{"formula": "thermal ALD of Ni2Si on Ni-terminated δ-Ni2Si(100) (axes b < a < c) from Ni(iPr-amd)2, then SiH2Cl2", "case": "doses: 10 Pa for 2 s then 100 Pa for 10 s, with 5 s purges, iPr-amd: N,N'-diisopropylacetamidinate", "xc": "a mean-field microkinetic model on rev-vdW-DF2 (worse than guessing on published processes)", "remark": "this model missed its lab check; growth from the precursor alone may be false; the model has no sink for the precursor's carbon, so any that stays limits growth; some by-products' volatility is assumed; by-products leave only because the model's crowding weakens their binding; unlimited, CVD-like growth from an endless supply of gas, off the film's composition, with solid C favoured; the precursor alone deposits more if its residues can form a compound", "net Ni GPC at 400 °C [atoms/nm²]": 680, "net Si GPC at 400 °C [atoms/nm²]": 1400}
{"formula": "thermal ALD of NiSi on Ni/Si-terminated NiSi(111) from NiCl2, then Si3H8", "case": "doses: 10 Pa for 2 s then 100 Pa for 10 s, with 5 s purges", "xc": "a mean-field microkinetic model on RPBE//rev-vdW-DF2 (worse than guessing on published processes)", "remark": "this model missed its lab check; growth from the precursor alone may be false; some by-products' volatility is assumed; self-limited growth, off the film's composition", "net Ni GPC at 200 °C [atoms/nm²]": 1.0, "net Si GPC at 200 °C [atoms/nm²]": 0.42}